DFT results

An Y–vacancy defect pair (Y_Hf–V_O) in ordered Hf0.5Zr0.5O2 (space group No. 7) (polar orthorhombic phase, Hf and Zr in alternate (001) planes, charge 0, spin 1/2, on the O site with 2 Hf and 1 Zr at a mean 2.11 Å, about C1 symmetry, nucleus: O with 2 Hf at 2.02 to 2.21 Å and 1 Zr at 2.15 Å, 4.05 Å from the atom with the most spin) was studied in HSE06 hybrid DFT, where its a_iso(¹⁷O) equals -8.38 MHz, its ¹⁷O anisotropic hfi parameter (A∥ − a)/2 equals -2.21 MHz, its ¹⁷O quadrupole coupling constant equals 1.68 MHz, its quadrupolar asymmetry parameter η_Q equals 0.48, its N↑ − N↓ in the atom's Voronoi cell equals 0.039 electrons and its PAW-sphere s spin population of the atom equals 0.001 electrons.

Within r2SCAN on HSE06 geometries, F on O's site next to Zr on Si's site in α-quartz SiO2 (space group P3221) (charge 0, spin 1/2, about C1 symmetry, nucleus: O with 1 Si at 1.60 Å and 1 Zr at 1.93 Å, 1.93 Å from the atom with the most spin) (remark: this charge is never the stable one; in a test radical the isotropic part was over 25% off the all-electron value) is found to have an a_iso(¹⁷O) of 2.97 MHz and a ¹⁷O anisotropic hfi parameter (A∥ − a)/2 of -0.89 MHz.

Within HSE06 hybrid DFT, Ca on Hf's site next to S on O's site in monoclinic HfO2 (space group P21/c) (charge +1, spin 1/2, on the O site with 3 Hf at a mean 2.08 Å, about C1 symmetry, nucleus: O with 3 Hf at 2.04 to 2.13 Å, 2.62 Å from the atom with the most spin) (remark: this charge is never the stable one) is found to have an a_iso(¹⁷O) of -11.3 MHz, a ¹⁷O anisotropic hfi parameter (A∥ − a)/2 of -5.73 MHz, a ¹⁷O quadrupole coupling constant of 0.90 MHz, a quadrupolar asymmetry parameter η_Q of 0.58, a N↑ − N↓ in the atom's Voronoi cell of 0.036 electrons and a PAW-sphere s spin population of the atom of 0.002 electrons.

Within r2SCAN on HSE06 geometries, a C–Ti defect pair (C_O–Ti_Zr) in monoclinic ZrO2 (charge +1, spin 1/2, on the O site with 3 Zr at a mean 2.09 Å, about C1 symmetry, nucleus: O with 1 C at 1.37 Å, 1 Ti at 2.06 Å and 2 Zr at 2.38 to 2.61 Å, 1.37 Å from the atom with the most spin) (remark: this charge is never the stable one; in a test radical the isotropic part was over 25% off the all-electron value) is found to have an a_iso(¹⁷O) of -25.3 MHz and a ¹⁷O anisotropic hfi parameter (A∥ − a)/2 of -18.0 MHz.